Calculated properties

Within OFR2, FeCo3B4 in Pm (uniaxial [010] strain of -2.25%) is found to have a total magnetic moment per atom of 0.12 μB per atom.

Zn3AsCl2Br in Pm was studied in MACE-MPA-0 (machine-learned potential), where its bulk elastic modulus equals 23 GPa.

OsO4 in I-42m (at 1 GPa) was studied in MVS (remark: doubtful), where its hole conductivity effective mass (directional harmonic mean) equals 4.857 m0.

Within rev-vdW-DF2, Ni3Cu3Sn2 in Pmmm is found to have a density of states N(E) averaged over approximately EF ± 0.2 eV of 0.528 states/eV per atom.

Within HSE, Hf2Mn2N in Cmmm (in the unit cell of Hf2Ti2N) is found to have a total magnetic moment per atom of 1.40 μB per atom.

Within GGA-PBEsol, MgCdZn2O4 in Pm is found to have a speed of sound (shear waves, polycrystal) of 2.498 km s⁻¹ and an elastic-constant Debye temperature TD of 358.2 K.

Within MACE-MPA-0 (machine-learned potential), Sr4Bi2O in I4mm (remark: doubtful) is found to have an E_f of -1.52 eV atom⁻¹.

Mn3Pb in Pm-3m was studied in PET-OMat-S (machine-learned potential) (remark: not the ground state), where its aggregate compressional wave velocity VP equals 3.043 km s⁻¹, its speed of sound (shear waves, polycrystal) equals 1.991 km s⁻¹ and its elastic-constant Debye temperature TD equals 254.0 K.

TiW2Mo4Al in R3m (uniaxial [0001] strain of +2%) was studied in r²SCAN, where its atomic volume equals 15.7 Å³ per atom.

Within PET-OMat-S (machine-learned potential), Zr2Nb2Ge3 in C2/m is found to have an atomic volume of 18.7 Å³ per atom.

Within r²SCAN-L, YGa2AlN4 in I-4 is found to have a hole conductivity effective mass (directional harmonic mean) of 1.849 m0.

B6NP4As in P3m1 (at 2.5 GPa) was studied in HSE, where its unit-cell edge length a equals 3.114 Å, its cell length c equals 15.45 Å, its calculated density equals 3.554 g cm⁻³, its average nearest-neighbor distance ⟨dNN⟩ equals 1.865 Å, its smallest first-neighbour distance of nitrogen equals 1.593 Å and its longest N–X distance (X = first-shell neighbor) equals 1.593 Å.

V5Pd in C2/m (-2.25% equibiaxial strain in (001)) was studied in HSE, where its density of states N(E) averaged over approximately EF ± 0.2 eV equals 0.531 states/eV per atom, its elastic strain energy equals 14.10 meV per atom and its average in-plane stress (σxx + σyy)/2 (tensile > 0) equals -8.118 GPa.

Within PET-MAD-S 1.6 (machine-learned potential), Zn6STeSe4 in C2/m is found to have a bulk elastic modulus of 69 GPa.

Within GGA-PBEsol, ScGe2 in C2/m is found to have an E_f of -0.44 eV atom⁻¹.

Ti3Ni4Ge4 in Immm was studied in GGA-PBEsol, where its theoretical VBM–CBM gap equals 0.00 eV.

PuCo3 in R-3m (+1.5% equibiaxial strain in (0001)) was studied in r²SCAN, where its total magnetic moment per atom equals 1.98 μB per atom.

Within optB88-vdW, NbPt4Se8Te2 in P3m1 (+2.4% biaxial strain in the (0001) plane, other dimensions held) is found to have a density of states N(E) averaged over approximately EF ± 0.4 eV of 0.348 states/eV per atom.

Within rev-vdW-DF2, InNbS3 in P2_1/m is found to have a reflectance at 589 nm of 43.02 %, an index of refraction n for 589 nm light of 3.921, an extinction coefficient at 589 nm of 1.818, an index of refraction n for 193 nm light of 1.271 and an extinction coefficient at 193 nm of 2.305.

BeCd6Te7 in R3 (on the lattice of BeHg6Te7) was studied in PET-OMAD-S (machine-learned potential), where its shear modulus (VRH average) equals 15.38 GPa, its E_VRH equals 40.99 GPa, its elastic stiffness constant C11 equals 64.94 GPa, its elastic stiffness constant C12 equals 30.26 GPa, its elastic stiffness constant C13 equals 26.84 GPa and its elastic stiffness constant C33 equals 69.68 GPa.

Pb8S5SeTe2 in P2/m was studied in MACE-MPA-0 (machine-learned potential), where its atomic volume equals 29.7 Å³ per atom.

GeSi4 in I-4m2 was studied in PET-MAD-S 1.6 (machine-learned potential), where its atomic volume equals 20.6 Å³ per atom.

Within LDA, Mg2FeO4 in Cmmm (two-up, one-down spin sequence) (remark: doubtful: the smearing may have much effect on the result) is found to have an energy referenced to the calculation started from parallel spins of 3.802 meV per Fe atom.

Within LDA (VWN), CdHgS2 in P4/mmm is found to have a density of states N(E) averaged over approximately EF ± 0.2 eV of 0.293 states/eV per atom and an average vF of 5.295 10⁵ m/s.